{"compound": "a-SiO2 slab with 4.1 surface OH per nm²", "system": "bis(cyclopentadienyl)dimethylhafnium adsorbed on a full inhibitor layer of trimethoxy(propyl)silane (bound by Si(nPr)(OMe)3 + H* → SiC5H13O2* + CH4O; 2.8 per nm²), less one molecule per cell,, 1.45 nm² cell", "method": "optB88-vdW//r2SCAN+rVV10", "remark": "not checked against measurements; one patch of a glass that a learned potential made; the slab has a lower form", "molecular adsorption energy (negative if bound) [eV]": -1.07}